At the r²SCAN+SOC level, a neutral vacant Ru site (Va_{Ru}) (8-fold site) in Ru₂TaTi [Cmmm] (24-atom cell) shows a density of states within about 0.4 eV of the Fermi energy of 0.632 states/eV per atom.